DFT results

NiSi<sub>2</sub>TiV<sub>2</sub> [R-3m], -4.5% isotropic strain within the (0001) plane | PBEsol (remark: doubtful: the average over energy may be far from the value at the Fermi level itself, and can even change the other way) | DOS within ~0.2 eV of E<sub>F</sub>: 1.007 states/eV per atom
CaLaSe2 [P4/mmm], +1.5% biaxial strain in the (001) plane | r²SCAN | DOS within ~0.2 eV of E<sub>F</sub>: 0.366 states/eV per atom | avg. Fermi velocity v<sub>F</sub>: 6.722 10⁵ m/s | strain-induced change in total energy: 6.083 meV/atom | average in-plane normal stress (+ tensile, − compressive): 2.251 GPa
CoSc<sub>5</sub> [C2/m], -1% isotropic strain within the (001) plane | GAM | DOS within ~0.2 eV of E<sub>F</sub>: 1.351 states/eV per atom
Mo<sub>3</sub>Nb<sub>4</sub>V<sub>2</sub> [P-3m1], +2% isotropic strain within the (0001) plane | HSE06 | DOS within ~0.2 eV of E<sub>F</sub>: 0.776 states/eV per atom
Ti3Ru [Fm-3m] | vdW-DF-cx | DOS within ~0.2 eV of E<sub>F</sub>: 1.679 states/eV per atom | avg. Fermi velocity v<sub>F</sub>: 2.881 10⁵ m/s | degree of spin polarisation around E<sub>F</sub>: -10.12 % | largest on-site spin moment: 0.734 μ_B
AuInPdZr [F-43m], +2% isotropic strain within the (111) plane | r2SCAN-L | DOS within ~0.2 eV of E<sub>F</sub>: 0.466 states/eV per atom | avg. Fermi velocity v<sub>F</sub>: 5.583 10⁵ m/s | strain-induced change in total energy: 10.26 meV/atom | average in-plane normal stress (+ tensile, − compressive): 4.294 GPa
C<sub>3</sub>Cr<sub>2</sub>Mo<sub>2</sub> [C2/m] | PBEsol | DOS within ~0.2 eV of E<sub>F</sub>: 0.650 states/eV per atom
Hf3Zr3N2 [R32], at 6 GPa | PBEsol | DOS within ~0.2 eV of E<sub>F</sub>: 0.748 states/eV per atom